ZnAu₃Pd (space group P-1)
functional: r2SCAN meta-GGA
ħω_p: 6.91 eV
Fermi velocity vF (rms): 9.88 ×10⁵ m/s
product of resistivity and mean free path: 10.6 ×10⁻¹⁶ Ω m²
minimum plasma energy ħω_p: 6.51 eV
largest principal value of ωp: 7.22 eV
best-axis ρλ: 9.67 ×10⁻¹⁶ Ω m²

Y₄SiTe₂Se (space group P2/m)
functional: r²SCAN+rVV10
ħω_p: 3.51 eV
Fermi velocity vF (rms): 5.81 ×10⁵ m/s
product of resistivity and mean free path: 24.2 ×10⁻¹⁶ Ω m²
minimum plasma energy ħω_p: 2.83 eV
largest principal value of ωp: 3.88 eV
best-axis ρλ: 20.3 ×10⁻¹⁶ Ω m²

Zn₂Pd₃Li₃ (space group R3m)
functional: r2SCAN meta-GGA
ħω_p: 5.60 eV
Fermi velocity vF (rms): 6.91 ×10⁵ m/s
product of resistivity and mean free path: 12.1 ×10⁻¹⁶ Ω m²
minimum plasma energy ħω_p: 5.56 eV
largest principal value of ωp: 5.62 eV
best-axis ρλ: 11.9 ×10⁻¹⁶ Ω m²

V₂CP MAX phase (space group P6₃/mmc)
functional: r2SCAN meta-GGA
ħω_p: 4.07 eV
Fermi velocity vF (rms): 4.16 ×10⁵ m/s
product of resistivity and mean free path: 12.8 ×10⁻¹⁶ Ω m²
minimum plasma energy ħω_p: 3.83 eV
largest principal value of ωp: 4.50 eV
best-axis ρλ: 11.4 ×10⁻¹⁶ Ω m²

AlNi₆La₂Si (space group C2/m)
functional: r2SCAN meta-GGA
ħω_p: 2.66 eV
Fermi velocity vF (rms): 2.62 ×10⁵ m/s
product of resistivity and mean free path: 20.2 ×10⁻¹⁶ Ω m²
minimum plasma energy ħω_p: 2.41 eV
largest principal value of ωp: 2.99 eV
best-axis ρλ: 17.1 ×10⁻¹⁶ Ω m²

Co3IrPt4 (space group Pmma)
functional: r2SCAN meta-GGA
ħω_p: 3.68 eV
Fermi velocity vF (rms): 3.01 ×10⁵ m/s
product of resistivity and mean free path: 12.8 ×10⁻¹⁶ Ω m²
minimum plasma energy ħω_p: 2.65 eV
largest principal value of ωp: 4.71 eV
best-axis ρλ: 8.73 ×10⁻¹⁶ Ω m²

Ni₃Zr₂ (space group Fdd2)
functional: r2SCAN meta-GGA
ħω_p: 2.24 eV
Fermi velocity vF (rms): 2.16 ×10⁵ m/s
product of resistivity and mean free path: 22.6 ×10⁻¹⁶ Ω m²
minimum plasma energy ħω_p: 1.89 eV
largest principal value of ωp: 2.42 eV
best-axis ρλ: 19.3 ×10⁻¹⁶ Ω m²

ScMgAg2 (space group P4/mmm)
functional: r2SCAN meta-GGA
ħω_p: 5.61 eV
Fermi velocity vF (rms): 6.55 ×10⁵ m/s
product of resistivity and mean free path: 10.7 ×10⁻¹⁶ Ω m²
minimum plasma energy ħω_p: 5.51 eV
largest principal value of ωp: 5.81 eV
best-axis ρλ: 9.11 ×10⁻¹⁶ Ω m²

YSc3Ir2 (space group Pmc21)
functional: r2SCAN meta-GGA
ħω_p: 1.90 eV
Fermi velocity vF (rms): 1.73 ×10⁵ m/s
product of resistivity and mean free path: 26.1 ×10⁻¹⁶ Ω m²
minimum plasma energy ħω_p: 1.84 eV
largest principal value of ωp: 2.02 eV
best-axis ρλ: 23.7 ×10⁻¹⁶ Ω m²

Au₃Mg₂Sc₂ (space group R-3m)
functional: r2SCAN meta-GGA
ħω_p: 3.35 eV
Fermi velocity vF (rms): 3.86 ×10⁵ m/s
product of resistivity and mean free path: 18.0 ×10⁻¹⁶ Ω m²
minimum plasma energy ħω_p: 3.24 eV
largest principal value of ωp: 3.40 eV
best-axis ρλ: 17.8 ×10⁻¹⁶ Ω m²

Pt₁₄NbTa (space group P4/mmm)
functional: r2SCAN meta-GGA
ħω_p: 4.59 eV
Fermi velocity vF (rms): 4.01 ×10⁵ m/s
product of resistivity and mean free path: 10.6 ×10⁻¹⁶ Ω m²
minimum plasma energy ħω_p: 3.52 eV
largest principal value of ωp: 5.03 eV
best-axis ρλ: 9.25 ×10⁻¹⁶ Ω m²

Sn₆GaIn (space group P4/mmm)
functional: r2SCAN meta-GGA
ħω_p: 8.93 eV
Fermi velocity vF (rms): 12.7 ×10⁵ m/s
product of resistivity and mean free path: 8.19 ×10⁻¹⁶ Ω m²
minimum plasma energy ħω_p: 8.89 eV
largest principal value of ωp: 8.96 eV
best-axis ρλ: 8.01 ×10⁻¹⁶ Ω m²

AuSbAs₂ (space group R3m)
functional: r2SCAN meta-GGA
ħω_p: 8.94 eV
Fermi velocity vF (rms): 12.9 ×10⁵ m/s
product of resistivity and mean free path: 8.42 ×10⁻¹⁶ Ω m²
minimum plasma energy ħω_p: 8.93 eV
largest principal value of ωp: 8.97 eV
best-axis ρλ: 8.30 ×10⁻¹⁶ Ω m²

GaPdSb (space group F-43m)
functional: r2SCAN meta-GGA
ħω_p: 6.27 eV
Fermi velocity vF (rms): 9.77 ×10⁵ m/s
product of resistivity and mean free path: 12.5 ×10⁻¹⁶ Ω m²

Ag₂BaAsSe₄ (space group I222)
functional: r²SCAN+rVV10
ħω_p: 1.85 eV
Fermi velocity vF (rms): 2.60 ×10⁵ m/s
product of resistivity and mean free path: 40.5 ×10⁻¹⁶ Ω m²
minimum plasma energy ħω_p: 1.55 eV
largest principal value of ωp: 2.05 eV
best-axis ρλ: 33.6 ×10⁻¹⁶ Ω m²

V₆C₂N (space group P-3m1)
functional: r2SCAN meta-GGA
ħω_p: 2.05 eV
Fermi velocity vF (rms): 1.99 ×10⁵ m/s
product of resistivity and mean free path: 25.9 ×10⁻¹⁶ Ω m²
minimum plasma energy ħω_p: 1.76 eV
largest principal value of ωp: 2.52 eV
best-axis ρλ: 18.0 ×10⁻¹⁶ Ω m²

Au₇V (space group Fm-3m)
functional: r2SCAN meta-GGA
ħω_p: 4.97 eV
Fermi velocity vF (rms): 6.49 ×10⁵ m/s
product of resistivity and mean free path: 16.3 ×10⁻¹⁶ Ω m²
charge-current spin polarization Pj: -72 %

TaVW (space group Imma)
functional: r2SCAN meta-GGA
ħω_p: 4.34 eV
Fermi velocity vF (rms): 5.11 ×10⁵ m/s
product of resistivity and mean free path: 15.0 ×10⁻¹⁶ Ω m²
minimum plasma energy ħω_p: 4.05 eV
largest principal value of ωp: 4.63 eV
best-axis ρλ: 14.1 ×10⁻¹⁶ Ω m²

AuCu₃Sr₂Sb₄ (space group P-4m2)
functional: r2SCAN meta-GGA
ħω_p: 4.42 eV
Fermi velocity vF (rms): 7.46 ×10⁵ m/s
product of resistivity and mean free path: 20.5 ×10⁻¹⁶ Ω m²
minimum plasma energy ħω_p: 2.41 eV
largest principal value of ωp: 5.14 eV
best-axis ρλ: 15.5 ×10⁻¹⁶ Ω m²

RuLa (space group P6₃/mmc)
functional: r2SCAN meta-GGA
ħω_p: 5.02 eV
Fermi velocity vF (rms): 7.40 ×10⁵ m/s
product of resistivity and mean free path: 15.5 ×10⁻¹⁶ Ω m²
minimum plasma energy ħω_p: 3.12 eV
largest principal value of ωp: 7.50 eV
best-axis ρλ: 7.74 ×10⁻¹⁶ Ω m²

Sn₃In (space group I4/mmm)
functional: r2SCAN meta-GGA
ħω_p: 9.86 eV
Fermi velocity vF (rms): 14.5 ×10⁵ m/s
product of resistivity and mean free path: 7.58 ×10⁻¹⁶ Ω m²
minimum plasma energy ħω_p: 9.85 eV
largest principal value of ωp: 9.87 eV
best-axis ρλ: 7.55 ×10⁻¹⁶ Ω m²

Sn₃GaIr₂Sr₂ (space group Cm)
functional: r2SCAN meta-GGA
ħω_p: 3.92 eV
Fermi velocity vF (rms): 5.44 ×10⁵ m/s
product of resistivity and mean free path: 18.6 ×10⁻¹⁶ Ω m²
minimum plasma energy ħω_p: 2.99 eV
largest principal value of ωp: 4.82 eV
best-axis ρλ: 12.8 ×10⁻¹⁶ Ω m²

AgScSb₂ (space group P4/nmm)
functional: r2SCAN meta-GGA
ħω_p: 4.53 eV
Fermi velocity vF (rms): 7.75 ×10⁵ m/s
product of resistivity and mean free path: 21.6 ×10⁻¹⁶ Ω m²
minimum plasma energy ħω_p: 2.42 eV
largest principal value of ωp: 5.27 eV
best-axis ρλ: 16.7 ×10⁻¹⁶ Ω m²

Nd₅Si₃C (space group P6₃/mcm)
functional: r2SCAN meta-GGA
ħω_p: 1.65 eV
Fermi velocity vF (rms): 1.64 ×10⁵ m/s
product of resistivity and mean free path: 33.3 ×10⁻¹⁶ Ω m²
minimum plasma energy ħω_p: 0.99 eV
largest principal value of ωp: 2.48 eV
best-axis ρλ: 15.2 ×10⁻¹⁶ Ω m²

ZnCuPtPd (space group F-43m)
functional: r2SCAN meta-GGA
ħω_p: 5.96 eV
Fermi velocity vF (rms): 10.5 ×10⁵ m/s
product of resistivity and mean free path: 14.7 ×10⁻¹⁶ Ω m²

Co₃Mg₂P (space group R-3m)
functional: r2SCAN meta-GGA
ħω_p: 3.25 eV
Fermi velocity vF (rms): 4.12 ×10⁵ m/s
product of resistivity and mean free path: 24.1 ×10⁻¹⁶ Ω m²
minimum plasma energy ħω_p: 2.45 eV
largest principal value of ωp: 4.45 eV
best-axis ρλ: 15.3 ×10⁻¹⁶ Ω m²

NiTiB (space group Cmcm)
functional: r2SCAN meta-GGA
ħω_p: 4.40 eV
Fermi velocity vF (rms): 3.73 ×10⁵ m/s
product of resistivity and mean free path: 10.5 ×10⁻¹⁶ Ω m²
minimum plasma energy ħω_p: 1.58 eV
largest principal value of ωp: 5.35 eV
best-axis ρλ: 7.29 ×10⁻¹⁶ Ω m²

InRhTb (space group P-62m)
functional: r2SCAN meta-GGA
ħω_p: 3.41 eV
Fermi velocity vF (rms): 4.02 ×10⁵ m/s
product of resistivity and mean free path: 18.3 ×10⁻¹⁶ Ω m²
minimum plasma energy ħω_p: 2.90 eV
largest principal value of ωp: 4.26 eV
best-axis ρλ: 11.7 ×10⁻¹⁶ Ω m²

Ru₅MoV₆ (space group Cmmm)
functional: r2SCAN meta-GGA
ħω_p: 4.93 eV
Fermi velocity vF (rms): 3.75 ×10⁵ m/s
product of resistivity and mean free path: 8.37 ×10⁻¹⁶ Ω m²
minimum plasma energy ħω_p: 4.72 eV
largest principal value of ωp: 5.06 eV
best-axis ρλ: 7.95 ×10⁻¹⁶ Ω m²

Au₄Sr₂Ge₃Si (space group P-4m2)
functional: r2SCAN meta-GGA
ħω_p: 4.98 eV
Fermi velocity vF (rms): 7.34 ×10⁵ m/s
product of resistivity and mean free path: 15.3 ×10⁻¹⁶ Ω m²
minimum plasma energy ħω_p: 4.05 eV
largest principal value of ωp: 5.38 eV
best-axis ρλ: 13.1 ×10⁻¹⁶ Ω m²

Cu₄Tb₃Si₄ (space group Immm)
functional: r2SCAN meta-GGA
ħω_p: 3.15 eV
Fermi velocity vF (rms): 5.67 ×10⁵ m/s
product of resistivity and mean free path: 30.0 ×10⁻¹⁶ Ω m²
minimum plasma energy ħω_p: 2.46 eV
largest principal value of ωp: 3.86 eV
best-axis ρλ: 21.8 ×10⁻¹⁶ Ω m²

WNbSi (space group Pnma)
functional: r2SCAN meta-GGA
ħω_p: 4.01 eV
Fermi velocity vF (rms): 4.09 ×10⁵ m/s
product of resistivity and mean free path: 13.5 ×10⁻¹⁶ Ω m²
minimum plasma energy ħω_p: 3.51 eV
largest principal value of ωp: 4.73 eV
best-axis ρλ: 10.2 ×10⁻¹⁶ Ω m²